Relaxed structures from a DFT study of Sn on P's site in Ga3AlP4 (P-43m)

They can include metastable forms and reference structures, such as a clean host or a free molecule. Learned potentials proposed many of the starting structures, and made any amorphous part.

A periodic cell (Al6Ga18P23Sn, charge -1), relaxed in r2SCAN with forces of up to 0.14 eV/Å left:
48
Lattice="-5.4595 -5.4595 5.4595 -5.4595 5.4595 5.4595 -5.4595 0 -10.9189" pbc="T T T"
P -6.851 1.386 -6.815
Ga -8.117 -2.634 -5.526
Al -10.915 -0.004 -5.461
Al -5.439 0.029 -5.494
Ga -8.198 2.721 -5.441
Sn -9.568 -4.108 -4.113
P -6.775 -1.306 -4.104
P -9.553 1.359 -4.098
Ga -2.743 -0.004 -2.772
Ga -5.474 -2.716 -2.725
Ga -10.97 -2.634 -2.659
Ga -13.665 0.036 -2.707
Ga -8.189 -0.002 -2.732
Ga -10.898 2.724 -2.746
Ga -5.43 2.7 -2.741
P -4.087 -1.37 -1.375
P -12.25 1.387 -1.38
P -6.819 1.361 -1.367
P -9.559 -1.301 -1.313
P -9.539 4.046 -1.326
Ga -8.177 -2.708 -0.011
Al -10.933 0.03 0.042
Al -5.454 -0.01 -0.023
Ga -8.202 2.685 0.026
P -9.534 -4.091 1.328
P -4.084 1.361 1.306
P -12.252 -1.402 1.384
P -6.819 -1.348 1.364
P -9.561 1.359 1.413
P -6.826 4.063 1.362
Ga -5.458 -2.707 2.739
Ga -8.19 -0.009 2.746
Ga -2.715 0.036 2.683
Ga -5.443 2.686 2.693
Ga -13.577 -0.067 2.813
P -6.862 -4.098 4.042
P -4.073 -1.305 4.046
P -4.093 4.038 4.045
P -9.555 -1.371 4.099
P -12.241 1.365 4.141
P -6.822 1.36 4.092
Al -5.566 5.339 5.336
Ga -8.166 -2.715 5.453
Al -10.912 -0.014 5.487
Ga -8.221 2.692 5.464
P -6.859 -1.313 6.838
P -9.583 1.361 6.847
P -6.862 4.044 6.809

A periodic cell (Al6Ga18P23Sn, charge +1, atomic moments summing to 1.1 μB), relaxed in r2SCAN with forces of up to 0.16 eV/Å left:
48
Lattice="-5.4595 -5.4595 5.4595 -5.4595 5.4595 5.4595 -5.4595 0 -10.9189" pbc="T T T"
P -6.897 1.359 -6.768
Ga -8 -2.646 -5.598
Al -5.436 0.039 -5.468
Al -10.921 -0.009 -5.448
Ga -8.229 2.726 -5.423
Sn -9.546 -4.051 -4.079
P -6.774 -1.331 -4.096
P -9.555 1.349 -4.097
Ga -2.738 -0.013 -2.755
Ga -10.879 2.727 -2.769
Ga -8.191 -0.007 -2.743
Ga -5.43 2.696 -2.727
Ga -11.094 -2.65 -2.609
P -9.552 -1.353 -1.358
P -4.084 -1.358 -1.361
P -12.211 1.352 -1.424
P -6.831 1.359 -1.38
P -9.558 4.084 -1.356
P -6.78 -4.059 -1.337
Ga -8.185 -2.71 0.002
Al -10.891 0.021 0.011
Al -5.466 0 -0.014
Ga -8.178 2.709 0.01
P -9.525 -4.087 1.349
P -12.228 -1.407 1.338
P -4.1 1.363 1.338
P -1.413 -1.397 1.394
P -6.824 -1.349 1.361
P -9.546 1.369 1.384
P -6.82 4.087 1.361
Ga -5.462 -2.708 2.72
Ga -8.183 0.002 2.734
Ga -2.754 0.027 2.719
Ga -10.89 2.749 2.725
Ga -5.464 2.704 2.709
Ga -13.447 -0.152 2.865
P -6.865 -4.056 4.06
P -9.557 -1.361 4.083
P -4.093 -1.359 4.09
P -6.816 1.36 4.101
P -4.084 4.079 4.069
Al -5.658 5.295 5.291
Ga -8.21 -2.709 5.464
Al -10.905 -0.013 5.471
Ga -8.209 2.703 5.452
P -6.876 -1.326 6.83
P -9.584 1.38 6.828
Ga -8.218 0.044 8.183

A periodic cell (Al6Ga18P23Sn, charge +3), relaxed in r2SCAN:
48
Lattice="-5.4595 -5.4595 5.4595 -5.4595 5.4595 5.4595 -5.4595 0 -10.9189" pbc="T T T"
P -6.881 -1.394 -9.492
P -6.92 1.361 -6.738
Ga -7.919 -2.624 -5.669
Al -10.932 0.013 -5.44
Al -5.438 0.055 -5.443
Ga -8.247 2.726 -5.402
Sn -9.771 -3.862 -4.318
P -6.781 -1.342 -4.097
P -9.551 1.35 -4.091
Ga -2.755 -0.02 -2.753
Ga -10.857 2.725 -2.782
Ga -8.189 -0.005 -2.746
Ga -5.439 2.715 -2.716
Ga -11.195 -2.611 -2.539
P -12.193 1.352 -1.457
P -14.989 -1.367 -1.38
P -9.547 -1.376 -1.378
P -4.096 -1.35 -1.357
P -6.836 1.37 -1.389
P -9.581 4.122 -1.376
P -6.794 -4.03 -1.349
Ga -8.188 -2.701 0.015
Al -10.884 0.028 -0.012
Al -5.48 0.014 -0.012
Ga -8.171 2.72 0.004
P -12.249 -1.377 1.319
P -9.525 -4.062 1.364
P -6.832 -1.339 1.362
P -9.55 1.379 1.36
P -4.111 1.366 1.356
P -6.821 4.113 1.359
Ga -5.456 -2.685 2.698
Ga -8.189 0.019 2.724
Ga -2.763 0.048 2.734
Ga -10.876 2.75 2.71
Ga -5.492 2.704 2.696
Ga -13.347 -0.234 2.976
P -6.827 -4.002 4.113
P -4.111 -1.357 4.103
P -9.562 -1.342 4.081
P -6.824 1.371 4.104
Al -5.852 5.089 5.119
Ga -8.226 2.703 5.442
Ga -8.255 -2.691 5.482
Al -10.903 0.003 5.466
P -6.902 -1.311 6.824
P -9.587 1.397 6.827
Ga -8.231 0.074 8.176

A periodic cell (Al6Ga18P23Sn, charge +3, atomic moments summing to 1.1 μB), relaxed in r2SCAN:
48
Lattice="-5.4595 -5.4595 5.4595 -5.4595 5.4595 5.4595 -5.4595 0 -10.9189" pbc="T T T"
P -6.87 1.359 -6.788
Ga -7.919 -2.494 -5.668
Al -5.426 0.061 -5.45
Ga -8.241 2.72 -5.436
Sn -9.76 -3.931 -4.291
P -6.776 -1.302 -4.069
P -9.562 1.355 -4.1
Ga -10.899 2.716 -2.78
Ga -8.19 0.042 -2.734
Ga -2.751 -0.024 -2.75
Ga -5.436 2.712 -2.712
Ga -11.151 -2.485 -2.486
P -6.816 -4.037 -1.365
P -4.1 -1.355 -1.364
P -12.25 1.356 -1.408
P -6.827 1.38 -1.373
P -9.6 4.092 -1.366
P -9.525 -1.313 -1.331
Ga -8.188 -2.707 0.027
Al -5.476 -0.003 -0.016
Al -10.903 0.052 0.023
Ga -8.174 2.713 0.014
P -12.259 -1.386 1.319
P -4.113 1.361 1.338
P -9.525 -4.069 1.367
P -6.823 -1.352 1.364
P -1.442 -1.427 1.393
P -9.546 1.379 1.38
P -6.832 4.105 1.352
Ga -5.467 -2.72 2.702
Ga -8.188 -0.003 2.726
Ga -2.741 0.044 2.692
Ga -10.877 2.748 2.713
Ga -5.495 2.694 2.678
Ga -13.376 -0.26 2.979
P -4.083 4.044 4.037
P -6.839 -4.05 4.091
P -9.562 -1.349 4.085
P -4.125 -1.34 4.079
P -6.838 1.37 4.083
Al -5.729 5.148 5.211
Ga -8.241 2.688 5.429
Ga -8.239 -2.717 5.464
Al -10.918 -0.01 5.462
Al -5.478 0.031 5.455
P -6.875 -1.319 6.804
P -9.593 1.375 6.817
Ga -8.246 0.049 8.184

A periodic cell (Al6Ga18P23Sn, atomic moments summing to 0.5 μB), relaxed in r2SCAN with forces of up to 0.14 eV/Å left:
48
Lattice="-5.4595 -5.4595 5.4595 -5.4595 5.4595 5.4595 -5.4595 0 -10.9189" pbc="T T T"
P -6.853 1.377 -6.806
P -9.528 4.064 -6.845
Ga -8.098 -2.612 -5.57
Al -5.422 0.034 -5.479
Ga -8.192 2.707 -5.43
Sn -9.514 -4.052 -4.068
P -6.776 -1.308 -4.111
P -9.551 1.354 -4.097
Ga -5.466 -2.715 -2.736
Ga -11.053 -2.621 -2.667
Ga -8.184 -0.003 -2.736
Ga -2.722 -0.012 -2.747
Ga -10.883 2.709 -2.736
Ga -5.417 2.684 -2.732
P -4.089 -1.367 -1.37
P -12.248 1.381 -1.386
P -6.817 1.356 -1.365
P -9.56 -1.329 -1.345
P -9.545 4.034 -1.313
Ga -8.18 -2.715 -0.017
Al -10.923 0.021 0.024
Al -5.454 -0.005 -0.011
Ga -8.189 2.681 0.035
P -9.508 -4.095 1.345
P -4.089 1.377 1.322
P -12.222 -1.43 1.363
P -6.826 -1.351 1.359
P -9.562 1.355 1.403
P -6.817 4.076 1.364
Ga -5.455 -2.699 2.724
Ga -8.191 -0.007 2.738
Ga -2.729 0.05 2.696
Ga -5.451 2.706 2.71
Ga -13.565 -0.167 2.797
P -4.085 -1.3 4.04
P -6.834 -4.07 4.082
P -9.557 -1.367 4.091
P -12.277 1.361 4.092
P -6.823 1.366 4.092
Al -5.609 5.288 5.337
Ga -8.19 -2.7 5.461
Al -10.926 -0.008 5.459
Al -5.456 0.004 5.456
Ga -8.218 2.697 5.458
P -6.884 -1.29 6.826
P -9.6 1.366 6.829
P -6.865 4.043 6.85
Ga -8.214 0.06 8.201

A periodic cell (Al6Ga18P23Sn, charge +2, atomic moments summing to 0.6 μB), relaxed in r2SCAN:
48
Lattice="-5.4595 -5.4595 5.4595 -5.4595 5.4595 5.4595 -5.4595 0 -10.9189" pbc="T T T"
P -6.909 1.368 -6.765
Ga -7.951 -2.619 -5.612
Al -5.445 0.067 -5.46
Ga -8.26 2.723 -5.44
Sn -9.675 -3.934 -4.203
P -6.77 -1.31 -4.098
P -9.564 1.357 -4.099
Ga -5.424 -2.695 -2.756
Ga -10.9 2.724 -2.793
Ga -8.197 0.007 -2.747
Ga -2.749 -0.011 -2.749
Ga -5.439 2.711 -2.723
Ga -11.133 -2.603 -2.553
P -6.807 -4.027 -1.362
P -4.098 -1.352 -1.367
P -9.552 -1.337 -1.351
P -12.22 1.363 -1.439
P -6.838 1.373 -1.386
P -9.595 4.114 -1.387
Ga -8.196 -2.69 0.015
Al -10.899 0.044 -0.008
Al -5.472 0.01 -0.017
Ga -8.18 2.721 0.001
P -12.254 -1.389 1.308
P -4.109 1.363 1.345
P -9.528 -4.069 1.354
P -1.443 -1.41 1.389
P -6.826 -1.339 1.361
P -9.557 1.381 1.367
P -6.834 4.105 1.351
Ga -5.469 -2.7 2.716
Ga -8.193 0.011 2.723
Ga -2.759 0.03 2.719
Ga -5.484 2.705 2.69
Ga -13.357 -0.243 2.959
P -6.854 -4.044 4.08
P -4.109 -1.359 4.102
P -9.565 -1.348 4.083
P -6.833 1.369 4.088
P -4.099 4.075 4.052
Al -5.703 5.221 5.262
Ga -8.234 2.697 5.439
Ga -8.23 -2.707 5.469
Al -10.916 -0.003 5.466
Al -5.478 0.009 5.467
P -6.887 -1.317 6.825
P -9.598 1.389 6.824
Ga -8.238 0.053 8.177

A periodic cell (Al6Ga18P23Sn, charge +2, atomic moments summing to 1.7 μB), relaxed in r2SCAN with forces of up to 0.14 eV/Å left:
48
Lattice="-5.4595 -5.4595 5.4595 -5.4595 5.4595 5.4595 -5.4595 0 -10.9189" pbc="T T T"
P -6.856 1.345 -6.806
Ga -7.998 -2.534 -5.648
Al -5.429 0.03 -5.461
Ga -8.212 2.719 -5.434
Sn -9.548 -4.093 -4.094
P -6.785 -1.332 -4.072
P -9.55 1.352 -4.098
Ga -2.745 -0.019 -2.757
Ga -10.887 2.719 -2.761
Ga -8.181 0.025 -2.736
Ga -5.427 2.704 -2.716
Ga -11.105 -2.533 -2.55
P -4.088 -1.362 -1.368
P -12.249 1.349 -1.392
P -6.819 1.367 -1.372
P -6.783 -4.066 -1.335
P -9.517 -1.333 -1.338
P -9.571 4.058 -1.335
Ga -8.175 -2.727 0.019
Al -10.897 0.029 0.027
Al -5.468 -0.013 -0.019
Ga -8.166 2.701 0.022
P -12.238 -1.403 1.34
P -4.112 1.363 1.333
P -9.534 -4.087 1.356
P -6.822 -1.355 1.363
P -1.411 -1.405 1.394
P -9.533 1.362 1.388
P -6.821 4.09 1.364
Ga -5.468 -2.727 2.707
Ga -8.178 -0.01 2.74
Ga -2.751 0.034 2.693
Ga -10.883 2.729 2.725
Ga -5.476 2.699 2.702
Ga -13.452 -0.183 2.911
P -6.865 -4.064 4.058
P -9.552 -1.362 4.089
P -4.123 -1.334 4.061
P -6.823 1.364 4.095
P -4.07 4.059 4.058
Al -5.671 5.259 5.256
Ga -8.214 2.701 5.441
Ga -8.219 -2.729 5.458
Al -10.903 -0.02 5.475
Al -5.462 0.018 5.461
P -6.864 -1.33 6.801
P -9.575 1.373 6.823
Ga -8.221 0.038 8.183

A periodic cell (Al6Ga18P23Sn, charge +3), relaxed in r2SCAN:
48
Lattice="-5.4595 -5.4595 5.4595 -5.4595 5.4595 5.4595 -5.4595 0 -10.9189" pbc="T T T"
P -6.875 -1.394 -9.488
P -9.574 -1.396 -6.793
P -6.926 1.35 -6.737
Ga -7.889 -2.621 -5.66
Al -5.424 0.054 -5.463
Al -10.934 -0.008 -5.434
Ga -8.249 2.721 -5.402
Sn -9.558 -3.909 -4.084
P -6.752 -1.339 -4.093
P -9.552 1.338 -4.095
Ga -8.178 -0.006 -2.752
Ga -2.746 -0.023 -2.754
Ga -10.855 2.719 -2.786
Ga -5.417 2.691 -2.718
Ga -11.215 -2.627 -2.561
P -12.184 1.341 -1.45
P -6.781 -4.038 -1.36
P -9.531 -1.392 -1.393
P -4.083 -1.353 -1.357
P -14.994 -1.348 -1.352
P -6.823 1.359 -1.389
P -9.564 4.12 -1.395
Ga -8.18 -2.718 0.013
Al -10.869 0.01 -0.018
Al -5.47 0.003 -0.004
Ga -8.149 2.712 0.004
P -12.217 -1.41 1.311
P -9.519 -4.083 1.355
P -6.826 -1.352 1.361
P -9.536 1.367 1.354
P -4.108 1.36 1.369
P -6.814 4.103 1.364
Ga -5.469 -2.71 2.709
Ga -8.181 0.003 2.725
Ga -2.768 0.024 2.746
Ga -10.85 2.745 2.714
Ga -5.487 2.704 2.717
Ga -13.312 -0.252 2.946
P -6.864 -4.028 4.081
P -9.56 -1.355 4.084
P -6.822 1.359 4.109
Al -5.812 5.175 5.184
Ga -8.213 2.703 5.446
Ga -8.247 -2.711 5.475
Al -10.895 -0.011 5.471
P -6.911 -1.324 6.826
P -9.584 1.394 6.829
Ga -8.232 0.062 8.179

A periodic cell (Al12Ga36P47Sn, charge -1), relaxed in r2SCAN:
96
Lattice="5.4595 10.9189 5.4595 5.4595 5.4595 -10.9189 -5.4595 10.9189 -5.4595" pbc="T T T"
Ga 0.007 13.669 -13.642
P 1.385 14.991 -12.243
Ga 2.746 8.198 -10.91
Al 0.011 10.928 -10.921
Ga 2.739 13.634 -10.904
Al 0.004 16.389 -10.93
Ga 2.731 19.117 -10.926
P 1.37 12.294 -9.567
P -1.357 15.03 -9.56
P 4.101 15.021 -9.552
P 1.366 17.754 -9.56
P 4.093 20.487 -9.553
P 4.059 9.601 -9.53
Ga 2.742 5.479 -8.179
Ga 0.003 8.199 -8.185
Ga -2.72 10.938 -8.178
Ga 2.702 10.947 -8.186
Ga 0.024 13.657 -8.226
Ga 5.461 13.65 -8.187
Ga 2.737 16.392 -8.192
Ga 5.464 19.119 -8.192
Ga 2.73 21.85 -8.184
Ga 5.389 8.278 -8.097
P -1.312 12.313 -6.864
P 4.057 6.855 -6.772
P 1.362 9.569 -6.819
P 6.818 9.615 -6.773
P 4.092 12.293 -6.817
P 1.373 15.02 -6.84
P 6.823 15.019 -6.823
P 4.109 17.753 -6.824
P 1.367 20.484 -6.822
P 6.83 20.479 -6.825
P 4.099 23.211 -6.822
Ga 2.734 2.74 -5.456
Ga -2.723 8.209 -5.453
Al -0.011 10.927 -5.457
Ga -2.637 13.738 -5.532
Ga 2.727 13.658 -5.456
Al 0.033 16.401 -5.472
Al 5.469 16.387 -5.453
Ga 2.75 19.127 -5.462
Al -0.001 5.468 -5.45
Ga 2.693 8.198 -5.434
Al 5.447 10.941 -5.426
Ga 8.159 13.623 -5.447
P 1.354 6.833 -4.09
P -1.323 9.531 -4.075
P 4.08 9.561 -4.086
Sn -4.111 12.287 -4.113
P 1.357 12.295 -4.095
P 6.796 12.289 -4.068
P 4.098 15.023 -4.093
P 9.505 14.978 -4.096
P -1.313 15.074 -4.102
P 1.393 17.75 -4.125
P 6.83 17.756 -4.092
P 4.104 20.492 -4.096
Ga 2.734 5.487 -2.758
Ga 0.012 19.081 -2.76
Ga 0.011 2.738 -2.713
Ga -2.726 5.47 -2.727
Ga 0.017 8.174 -2.721
Ga 5.463 8.199 -2.732
Ga -2.65 10.861 -2.65
Ga 2.725 10.934 -2.724
Ga -0.007 13.659 -2.728
Ga 5.459 13.667 -2.711
Ga -2.726 16.379 -2.727
Ga 2.734 16.39 -2.731
P 1.389 4.144 -1.401
P -1.354 6.824 -1.356
P 4.102 6.834 -1.368
P 1.367 9.562 -1.36
P 4.094 12.294 -1.354
P 1.367 15.028 -1.367
P 6.824 15.032 -1.357
P -1.362 17.749 -1.362
P 4.098 17.751 -1.361
P 1.364 20.436 -1.417
P -1.321 12.289 -1.322
Al 0.004 5.446 0.005
Ga 2.732 8.191 0.001
Al 0.017 10.93 0.017
Al 5.465 10.928 0.008
Ga 2.728 13.661 0.006
Al 0.006 16.389 0.005
P 1.363 6.824 1.362
P 4.096 9.559 1.363
P 1.362 12.296 1.361
P 6.827 12.296 1.367
P 4.097 15.019 1.371
P 1.367 17.76 1.366
Ga 2.714 10.933 2.714
P 4.063 12.282 4.062
Al 5.358 10.809 5.356

A periodic cell (Al12Ga36P47Sn, charge +1, atomic moments summing to 1.2 μB), relaxed in r2SCAN with forces of up to 0.16 eV/Å left:
96
Lattice="5.4595 10.9189 5.4595 5.4595 5.4595 -10.9189 -5.4595 10.9189 -5.4595" pbc="T T T"
Ga 2.727 10.922 -13.648
Ga 0.016 13.646 -13.643
P 1.381 14.98 -12.25
Al 5.464 10.934 -10.912
Ga 2.742 13.632 -10.9
Al 0.025 16.378 -10.92
Ga 2.731 19.095 -10.912
P 4.035 9.612 -9.566
P 1.349 12.283 -9.562
P -1.361 15.019 -9.564
P 4.09 20.476 -9.559
P 4.096 15.011 -9.548
P 1.364 17.744 -9.549
Ga -0.007 8.199 -8.184
Ga 8.184 10.936 -8.19
Ga 2.688 10.957 -8.171
Ga 0.022 13.673 -8.213
Ga 5.456 13.65 -8.186
Ga 2.737 16.381 -8.188
Ga 8.157 16.378 -8.217
Ga 0.003 19.11 -8.187
Ga 5.454 19.113 -8.19
Ga 2.731 21.838 -8.192
Ga 5.282 8.34 -8.088
P 9.495 17.777 -6.879
P 4.065 6.814 -6.796
P 1.359 9.56 -6.819
P 6.833 9.569 -6.813
P -1.33 12.273 -6.849
P 4.096 12.285 -6.822
P 1.373 15.015 -6.824
P 6.822 15.014 -6.824
P 4.095 17.749 -6.824
P 1.362 20.48 -6.828
P 6.815 20.482 -6.829
P 4.088 23.211 -6.829
Ga -2.588 13.811 -5.624
Al 10.732 16.268 -5.632
Ga 2.728 2.738 -5.466
Ga 8.167 13.629 -5.466
Ga 2.735 13.651 -5.455
Al 0.025 16.394 -5.464
Al 5.454 16.378 -5.464
Ga 2.731 19.118 -5.469
Ga 8.158 19.114 -5.455
Al 5.446 21.84 -5.469
Ga -2.72 8.185 -5.441
Ga 2.708 8.204 -5.439
Al 0.01 10.916 -5.435
Al 5.447 10.927 -5.446
P 1.367 6.811 -4.1
P -1.31 9.508 -4.079
P 4.094 9.552 -4.091
Sn -4.076 12.268 -4.076
P 1.377 12.284 -4.093
P 6.814 12.283 -4.087
P -1.335 15.036 -4.072
P 4.094 15.019 -4.095
P 9.527 14.994 -4.08
P 6.807 17.749 -4.094
P 1.379 17.75 -4.098
P 4.09 20.479 -4.096
Ga 2.756 5.485 -2.758
Ga 0.032 8.158 -2.713
Ga 2.736 10.92 -2.722
Ga 0.021 13.634 -2.718
Ga 5.45 13.652 -2.727
Ga 2.731 16.378 -2.727
Ga 8.167 16.386 -2.732
Ga -0.006 19.096 -2.745
Ga 2.725 21.846 -2.743
Ga -2.581 10.824 -2.614
P 1.358 4.138 -1.406
P -1.362 6.816 -1.361
P 4.104 6.824 -1.359
P 1.375 9.552 -1.361
P 4.096 12.287 -1.36
P 1.366 15.019 -1.365
P 6.817 15.018 -1.369
P -1.36 17.744 -1.361
P 4.093 17.748 -1.367
P 1.379 20.461 -1.379
P -1.304 12.287 -1.306
Ga 2.736 8.19 0
Al 0.029 10.908 0.029
Al 5.459 10.919 -0.001
Ga 2.731 13.653 0
Al 0 16.375 0.002
Al 5.452 16.376 -0.004
P 1.367 6.833 1.367
P 4.095 9.558 1.365
P 1.361 12.299 1.362
P 6.826 12.29 1.355
P 4.091 15.021 1.364
P 1.363 17.744 1.361
Ga 5.464 13.652 2.71

A periodic cell (Al12Ga36P47Sn, atomic moments summing to 0.6 μB), relaxed in r2SCAN with forces of up to 0.14 eV/Å left:
96
Lattice="5.4595 10.9189 5.4595 5.4595 5.4595 -10.9189 -5.4595 10.9189 -5.4595" pbc="T T T"
Ga 2.732 10.928 -13.644
Ga 0.011 13.655 -13.639
Ga 2.83 16.308 -13.529
P 4.094 23.207 -12.28
P 1.386 14.978 -12.238
Al -0.004 10.931 -10.918
Ga 2.746 13.625 -10.897
Al 0.021 16.372 -10.915
Ga 2.739 19.099 -10.917
P 4.052 9.597 -9.565
P 1.368 12.285 -9.559
P -1.357 15.024 -9.562
P 4.103 15.015 -9.552
P 1.369 17.748 -9.553
P 4.09 20.483 -9.557
Ga -0.008 8.2 -8.183
Ga 2.697 10.945 -8.176
Ga -2.73 10.951 -8.174
Ga 5.459 13.649 -8.188
Ga 0.026 13.666 -8.213
Ga 2.743 16.384 -8.19
Ga 8.167 16.386 -8.207
Ga 0.004 19.112 -8.188
Ga 5.458 19.117 -8.193
Ga 2.729 21.843 -8.188
Ga 5.287 8.29 -8.088
P 9.507 17.763 -6.866
P 4.056 6.81 -6.785
P 1.356 9.566 -6.819
P 6.836 9.557 -6.826
P -1.32 12.315 -6.848
P 4.096 12.282 -6.825
P 1.38 15.024 -6.831
P 6.821 15.014 -6.824
P 4.1 17.755 -6.823
P 1.367 20.481 -6.824
P 6.813 20.489 -6.828
P 4.092 23.21 -6.824
Ga 2.732 2.738 -5.46
Al 5.444 10.908 -5.458
Ga 8.148 13.611 -5.456
Ga 2.732 13.653 -5.459
Ga -2.626 13.778 -5.534
Al 10.731 16.283 -5.543
Al 0.045 16.416 -5.465
Al 5.457 16.38 -5.461
Ga 2.749 19.135 -5.457
Ga 8.169 19.116 -5.463
Ga -2.729 8.21 -5.44
Ga 2.692 8.202 -5.44
Al -0.005 10.932 -5.447
P 1.358 6.822 -4.106
P -1.322 9.533 -4.074
P 4.088 9.547 -4.097
Sn -4.055 12.27 -4.116
P 1.371 12.289 -4.094
P 6.794 12.262 -4.09
P 4.094 15.019 -4.093
P 9.487 14.96 -4.079
P -1.295 15.078 -4.096
P 1.396 17.771 -4.102
P 6.811 17.753 -4.094
P 4.096 20.5 -4.082
Ga 2.743 5.488 -2.762
Ga 0.013 2.745 -2.727
Ga 0.023 8.17 -2.721
Ga 2.732 10.921 -2.728
Ga 5.45 13.649 -2.725
Ga 0.008 13.654 -2.729
Ga -2.719 16.384 -2.743
Ga 2.733 16.39 -2.727
Ga 8.165 16.377 -2.728
Ga 0.003 19.104 -2.736
P 1.388 4.148 -1.407
P -1.353 6.82 -1.358
P 4.107 6.829 -1.369
P 1.376 9.551 -1.364
P 4.093 12.285 -1.359
P 1.37 15.025 -1.366
P 6.809 15.016 -1.361
P 4.089 17.758 -1.359
P 1.361 20.481 -1.366
P -1.305 12.285 -1.317
Al 0.02 5.461 -0.005
Ga 2.741 8.188 -0.002
Al 0.032 10.913 0.021
Al 5.462 10.921 0.005
Ga 2.731 13.656 0.002
Al 0.004 16.385 0.002
Al 5.445 16.382 -0.001
P 1.368 6.83 1.363
P 4.095 9.559 1.368
P 1.363 12.296 1.362
P 6.823 12.296 1.363
P 4.091 15.02 1.37
P 1.365 17.752 1.366

A periodic cell (Al12Ga36P47Sn, charge +2, atomic moments summing to 1.7 μB), relaxed in r2SCAN:
96
Lattice="5.4595 10.9189 5.4595 5.4595 5.4595 -10.9189 -5.4595 10.9189 -5.4595" pbc="T T T"
Ga 2.911 16.195 -13.465
P 1.338 14.983 -12.254
Ga 2.75 13.632 -10.895
Al 0.003 16.391 -10.893
Ga 2.725 19.102 -10.889
P 4.061 9.589 -9.562
P 1.351 12.282 -9.57
P -1.374 15.017 -9.559
P 4.097 15.019 -9.554
P 4.092 20.475 -9.55
P 6.819 23.192 -9.558
P 1.362 17.745 -9.541
Ga 2.698 10.957 -8.174
Ga 0.027 13.678 -8.221
Ga 5.454 13.651 -8.183
Ga 2.738 16.383 -8.185
Ga 5.457 19.107 -8.188
Ga 2.728 21.837 -8.185
Ga 8.188 21.831 -8.188
Ga 5.459 24.541 -8.198
Ga 5.285 8.362 -8.01
P -1.327 12.273 -6.866
P 4.054 6.813 -6.785
P 1.359 9.559 -6.834
P 6.844 9.59 -6.789
P 4.095 12.285 -6.822
P 1.37 15.016 -6.831
P 6.82 15.021 -6.828
P 4.098 17.746 -6.825
P 1.364 20.473 -6.827
P 6.82 20.477 -6.827
P 4.09 23.206 -6.824
Ga -2.549 13.823 -5.634
Al 10.731 16.186 -5.645
Al 0.024 10.931 -5.456
Ga 8.154 13.625 -5.473
Ga 2.733 13.657 -5.463
Al 0.033 16.403 -5.476
Al 5.448 16.375 -5.461
Ga 2.737 19.116 -5.47
Ga 8.162 19.108 -5.453
Al 5.447 21.832 -5.47
Ga 2.698 8.218 -5.433
Al 5.442 10.943 -5.43
P 1.35 6.822 -4.107
P -1.338 9.524 -4.119
P 4.089 9.556 -4.091
Sn -4.099 12.308 -4.101
P 1.379 12.285 -4.099
P 6.816 12.288 -4.077
P -1.327 15.05 -4.076
P 4.09 15.014 -4.095
P 9.512 14.986 -4.071
P 1.384 17.748 -4.101
P 6.806 17.749 -4.101
P 4.094 20.474 -4.097
Ga 2.749 5.499 -2.761
Ga -0.015 19.084 -2.764
Ga 2.724 21.853 -2.765
Ga 0.024 8.173 -2.71
Ga 5.458 8.198 -2.727
Ga 2.734 10.922 -2.722
Ga 0.033 13.643 -2.736
Ga 5.448 13.657 -2.722
Ga 2.735 16.378 -2.729
Ga 8.152 16.394 -2.733
Ga 5.45 19.113 -2.729
P 1.359 4.13 -1.4
P -1.365 6.822 -1.366
P 4.101 6.826 -1.364
P 1.365 9.56 -1.363
P 4.093 12.286 -1.363
P 1.369 15.016 -1.367
P 6.821 15.014 -1.365
P -1.361 17.746 -1.36
P 4.094 17.747 -1.365
P 1.387 20.447 -1.406
P -1.336 12.302 -1.337
Al 0.01 5.481 0.009
Ga 2.736 8.192 -0.006
Al 0.027 10.914 0.026
Al 5.457 10.915 -0.012
Ga 2.731 13.647 -0.002
Ga 8.188 13.653 -0.006
Al -0.004 16.365 -0.003
Al 5.449 16.372 -0.01
Ga 2.717 19.083 0.002
P 6.815 12.289 1.348
P 1.365 6.843 1.364
P 4.091 9.56 1.361
P 1.365 12.296 1.364
P 4.09 15.018 1.363
Ga 2.724 5.488 2.723
Ga 2.707 10.915 2.706
Ga 5.465 13.648 2.705
P 4.07 12.309 4.071

A periodic cell (Al6Ga18P23Sn, charge +2, net moment 3 μB), relaxed in HSE06:
48
Lattice="-5.4595 -5.4595 5.4595 -5.4595 5.4595 5.4595 -5.4595 0 -10.9189" pbc="T T T"
P -6.86 1.343 -6.801
Ga -7.973 -2.505 -5.679
Al -5.43 0.03 -5.46
Ga -8.216 2.722 -5.434
Sn -9.549 -4.092 -4.093
P -6.783 -1.33 -4.072
P -9.553 1.35 -4.099
Ga -2.749 -0.02 -2.759
Ga -10.886 2.722 -2.762
Ga -8.18 0.026 -2.733
Ga -5.424 2.703 -2.712
Ga -11.134 -2.504 -2.519
P -4.094 -1.36 -1.367
P -12.245 1.347 -1.395
P -6.814 1.364 -1.369
P -6.782 -4.068 -1.33
P -9.518 -1.328 -1.331
P -9.572 4.054 -1.327
Ga -8.177 -2.729 0.024
Al -10.899 0.03 0.031
Al -5.465 -0.01 -0.013
Ga -8.162 2.696 0.025
P -12.237 -1.406 1.341
P -4.108 1.365 1.336
P -9.54 -4.09 1.355
P -6.821 -1.355 1.361
P -9.538 1.362 1.384
P -6.821 4.094 1.361
Ga -5.466 -2.729 2.7
Ga -8.181 -0.01 2.736
Ga -2.746 0.032 2.686
Ga -10.883 2.726 2.728
Ga -5.481 2.698 2.698
Ga -13.427 -0.212 2.942
P -6.861 -4.068 4.052
P -9.551 -1.359 4.093
P -4.126 -1.328 4.056
P -6.827 1.363 4.093
P -4.075 4.056 4.056
Al -5.684 5.243 5.235
Ga -8.217 2.703 5.437
Ga -8.217 -2.733 5.453
Al -10.9 -0.019 5.478
Al -5.465 0.021 5.457
P -6.866 -1.327 6.797
P -9.569 1.37 6.822
P -6.864 4.054 6.846
Ga -8.222 0.035 8.184
